When interstitial bromine (Br_i) in a-Al40O60 (site-averaged) is calculated with HSE06 (remark: this method failed its lab check; a learned potential made the glass), the transition level above valence band (+1/0) is 2.19 eV, the transition level below conduction band (+1/0) is 3.27 eV, the transition level above valence band (0/-1) is 1.48 eV, the transition level below conduction band (0/-1) is 3.99 eV, the transition level above valence band (+1/-1) is 1.83 eV and the transition level below conduction band (+1/-1) is 3.63 eV.
We ran r2SCAN on zirconium-site molybdenum (MoZr) in a-O66.67Zr33.33 (site-averaged) (remark: the same calculation in HSE06 failed its lab check; a learned potential made the glass) and found that its transition level above valence band (+2/+1) is 1.78 eV, its transition level above valence band (+1/0) is 2.31 eV and its transition level above valence band (0/-1) is 2.98 eV.
We ran HSE06 on Sr on Si's site in amorphous SiO2 (mean over sites) (remark: this method failed its lab check; a learned potential made the glass; HSE06 spreads holes too much in silica) and found that its transition level above valence band (0/-1) is 3.80 eV, its transition level below conduction band (0/-1) is 3.70 eV, its transition level above valence band (-1/-2) is 3.88 eV, its transition level below conduction band (-1/-2) is 3.61 eV, its transition level above valence band (0/-2) is 3.84 eV and its transition level below conduction band (0/-2) is 3.65 eV.